Computed values

r²SCAN+D4 gives a gallium-on-zinc substitution (Ga_Zn) in ZnBF5 (No. 15) (1 in every 4 substituted) a total spin magnetic moment of the cell of 1 μ_B and a largest on-site spin moment of 0.290 μ_B.